{"formula": "MoF6 on an a-InGaZnO4 surface with an OH density of 6.9 nm⁻²", "case": "coverage 0.86 per nm², intact", "xc": "ωB97M-V//r2SCAN+rVV10", "remark": "not checked against measurements; one small patch, and a learned potential made the glass; the surface is metastable, as it has a lower form; at best metastable, as a reacted form is lower in r2SCAN+rVV10; a bond of the surface opens", "energy of adsorption, negative when adsorption is favorable [eV]": -2.29}
{"formula": "fourth intermediate in the aqueous cleavage of the Ge-O bond of Ge(OH)F2-OGe(OH)3 (a cluster model of GeO2) by H3PO4", "case": "3 further explicit waters, etchant at 1 mol/L, associative path; at this point: adduct", "xc": "ωB97M-V/SMD//B3LYP-D4", "WBI(Ge–O_leaving)": 0.28, "partial charge on the central Ge from IAO population analysis [e]": 1.78, "leaving O atom charge (IAO) [e]": -0.78}
{"formula": "cubic indium(III) oxide", "case": "Ti_In-O_i, charge 0, spin 1/2, on the In site with 6 O at a mean 2.19 Å, about C1 symmetry, nucleus: In with 6 O at 2.13 to 2.21 Å, 2.15 Å from the atom with the most spin", "xc": "DFT-HSE06", "remark": "this charge is never the stable one", "e²Qq/h of ¹¹⁵In [MHz]": 186, "η": 0.13, "Voronoi spin population of the atom [electrons]": -0.005, "local s-channel spin population (PAW-sphere projection) [electrons]": -0.002, "N_p↑ − N_p↓ in the atom's PAW sphere [electrons]": -0.003}
{"formula": "α-cristobalite SiO2(101) with 4.9 single silanols per nm², after adsorbing 4.9 HF per nm²", "case": "1.63 nm² cell", "xc": "r2SCAN+rVV10", "N_broken (back bonds, per cell)": 0.0}
{"formula": "SiIN(C(CH3)(NCH(CH3)2))(CH(CH3)2)* → iPr-amd* + SiI* on the Ni/Si-terminated NiSi(111) surface", "case": "iPr-amd: N,N'-diisopropylacetamidinate", "xc": "harmonic transition-state theory on r2SCAN+rVV10//rev-vdW-DF2", "remark": "the same calculation in rev-vdW-DF2 missed its lab check on barriers; the saddle has no imaginary mode on a rigid slab; the saddle is mainly another motion than the bond's breaking", "log10 of the reverse reaction rate per site in s⁻¹ at unit coverages and 300 °C": 0.6}
{"formula": "free pair of neutral sulfur and barium atoms", "case": "lowest electronic state found, head-on collision, by centre-of-mass energy", "xc": "scalar-relativistic LDA", "remark": "not checked against measurements", "minimum approach distance at an energy of 1000 eV [angstrom]": 0.582, "minimum approach distance at an energy of 3000 eV [angstrom]": 0.3935}
{"formula": "O-site N dopant in amorphous InGaZnO (In/Ga/Zn = 1/2/1)", "case": "at an O site originally bonded to Ga at 1.84 Å, Zn at 1.88 Å, Ga at 1.88 Å", "xc": "HSE06 (relaxed in HSE06)", "remark": "a learned potential made the glass; not checked against measurements, and a related check on crystals missed; the RPA puts such levels lower in energy; one site in one model; may include the glass's own relaxation", "(+/-) level's depth below the conduction band minimum [eV]": 0.54}
{"formula": "W at the Rh/β-Si3N4 coincidence phase boundary, (111) plane of Rh against (0001) plane of β-Si3N4", "case": "one solute atom per 1.56 nm², matched at 25:3 surface cells, rotated by 30°, Si3N4 strained by 2% and 2%", "xc": "DFT-r2SCAN", "remark": "not checked against measurements; an idealized interface, with no sites tried inside the Si3N4; the host has moments that may be an artifact; may not be fully relaxed", "surface segregation energy, substitutional solute in bulk Rh to the Rh fracture surface, negative if bound [eV]": -0.42}
{"formula": "Σ65 (810)[001] symmetric tilt grain boundary in fcc Al", "xc": "RPBE", "remark": "the same calculation in r2SCAN missed its lab check", "grain boundary formation energy [J/m2]": 0.448}
{"formula": "non-crystalline HfO2 with 6.7 surface OH groups per square nanometer", "case": "reaction O-H* + Ru(chd)(CO)3 → O-Ru(CO)3(chd·H)* (Ru(chd)(CO)3 = tricarbonyl(1,3-cyclohexadiene)ruthenium), 1.19 nm² cell, gas at 10 Pa", "xc": "transition-state theory on ωB97M-V//r2SCAN+rVV10", "remark": "r2SCAN+rVV10 missed its lab check on sticking probabilities; a lower path may exist; one patch of a glass that a learned potential made; with estimated vibrations", "log10 of the forward rate constant from the adsorbed state (s⁻¹) at 250 °C": -9.9}
{"formula": "elementary step AlH(CH3)2I* + * → Al(CH3)2I* + H* on Al3Ti(110) with Al termination", "xc": "harmonic transition-state theory on optB88-vdW//rev-vdW-DF2", "remark": "the same calculation in rev-vdW-DF2 missed its lab check on barriers; a bond is so stretched that an adsorbate may be little more than its pieces", "log10 k_f(200 °C) in s⁻¹": 10.4, "log10 k_f(300 °C) in s⁻¹": 10.8, "log10 k_f(400 °C) in s⁻¹": 11.0}
{"formula": "baddeleyite (zirconium dioxide)", "case": "Cl_O-V_Zr, in its lowest form at each charge", "xc": "DFT-HSE06", "remark": "not checked against measurements", "lowest principal elastic dipole moment at charge -1 and E_F = E_v (positive sign: defect expands the lattice) [eV]": -2.3, "middle eigenvalue of the elastic dipole tensor, charge state -1, E_F at the valence band maximum (positive for lattice expansion) [eV]": 4.0, "highest elastic dipole principal value for the defect with charge -1, Fermi level at the top of the valence band (expansion positive) [eV]": 8.9}
{"formula": "splitting of CHCNC* into co-products CHC* and CN* on the (10-15) face of ruthenium", "xc": "optB88-vdW//rev-vdW-DF2", "remark": "not checked against measurements", "ΔE of reaction with adsorbates at infinite separation [eV]": -1.76}
{"formula": "O-site N dopant in amorphous InGaZnO (In/Ga/Zn = 2/1/3)", "case": "at an O site originally bonded to Zn at 1.89 Å, In at 2.05 Å, In at 2.12 Å, Fermi level at the conduction band minimum, against ½N2 and ½O2", "xc": "DFT-HSE06", "remark": "a learned potential made the glass; not checked against measurements, and a related check on crystals missed; a single hole may be bound too weakly; one site in one model", "ΔE_f (charge 0) [eV]": 4.62}
{"formula": "rhodium metal (Rh)", "sg": "Fm-3m", "case": "interstitial He at the coherent twin boundary on (111)", "xc": "DFT-r2SCAN", "remark": "not checked against measurements", "E_seg at the most favorable fault site, negative for attraction to the fault [eV]": -0.179}
{"formula": "interstitial O in amorphous In-Ga-Zn oxide (In:Ga:Zn = 1:3:2)", "case": "at a site where it rests at charge 0 as a peroxide ion, with O bonded to Ga at 1.96 Å, Zn at 2.13 Å, and O bonded to Ga at 1.94 Å, Ga at 2.19 Å", "xc": "DFT-r2SCAN", "remark": "a learned potential made the glass; not checked against measurements, and a related check on crystals missed; the RPA puts such levels lower in energy; one site in one model", "(0/2-) level's depth below the conduction band minimum [eV]": 0.89}
{"formula": "diamond cubic silicon", "case": "Sn_Si-C_i, charge -1, spin 1/2, about Cs symmetry, nucleus: Si with 4 Si at 2.33 to 2.36 Å, 3.72 Å from the atom with the most spin, mean of 2 alike", "xc": "DFT-HSE06", "remark": "probably depends on the cell's size", "Voronoi spin population of the atom [electrons]": 0.028, "local s-channel spin population (PAW-sphere projection) [electrons]": 0.002, "N_p↑ − N_p↓ in the atom's PAW sphere [electrons]": 0.006, "d-orbital spin population in the atom's PAW sphere [electrons]": 0.001}
{"formula": "reaction MoCp(CO)* → Mo(CO)* + (Cp)* on Mo(321)", "xc": "RPBE//rev-vdW-DF2", "remark": "the barrier may be far too high, as the path may not begin at the reactant's lowest pose; DFT didn't follow the whole path", "E_a from the adsorbed reactant [eV]": 1.18}
{"formula": "CHCHC(CHC)CHCH* → CHCHC(CHC)CHC* + H* on Ni(111)", "xc": "optB88-vdW//rev-vdW-DF2", "remark": "the same calculation in rev-vdW-DF2 missed its lab check", "E_a from the adsorbed reactant [eV]": 0.62}
{"formula": "gas-phase dissociative electron attachment e⁻ + InMe2(CH2tBu) → InMe(CH2tBu)⁻ + CH3", "xc": "r2SCAN-D4//ωB97X-D3(BJ)", "remark": "not checked against measurements", "E_th (thermochemical, 0 K) [eV]": 1.15}
{"formula": "amorphous In-Ga-Zn-O (In:Ga:Zn = 2:1:1)", "case": "O atom (bonded to 2 In, 1 Ga and 1 Zn; 3.60 Å from the defect) at an O vacancy (charge +2; the missing O was bonded to 2 In, 1 Ga and 1 Zn; nearest metals Zn at 2.2 Å, Ga at 2.4 Å, In at 2.4 Å, In at 2.6 Å and Zn at 3.5 Å)", "xc": "DFT-r2SCAN", "remark": "such values missed their lab check; a learned potential made the glass; the sign means little, as η is near 1", "¹⁷O quadrupole coupling constant (C_Q) [MHz]": -2.16, "quadrupole asymmetry parameter η": 0.94}
{"formula": "gas-phase reaction SnCpMe3 → SnMe3 + Cp", "xc": "ωB97M(2)//PBE0-D3(BJ)", "remark": "not checked against measurements", "bond strength as the dissociation enthalpy at T = 298 K [kJ/mol]": 250.2}
{"formula": "tungsten (W)", "sg": "Im-3m", "case": "in uniaxial strain normal to (100), lateral lattice held", "xc": "DFT-r2SCAN", "remark": "past the first instability in r2SCAN", "in-plane normal stress along [010] at maximum stress (tension positive) [GPa]": 38.6, "tension-positive in-plane direct stress at right angles to [010] at the highest stress reached [GPa]": 38.6, "d_min(W–W) at peak stress (neighbor pairs of the unstrained lattice) [angstrom]": 3.04, "largest separation of initially neighboring tungsten atoms at the highest stress reached [angstrom]": 4.12}
{"formula": "Cl⁻ production by DEA to gas-phase MgCl(NCO) with Mg(NCO) as the neutral fragment", "xc": "ωB97M-V//ωB97X-D3(BJ)", "remark": "not checked against measurements", "E_th (thermochemical, 0 K) [eV]": 1.25}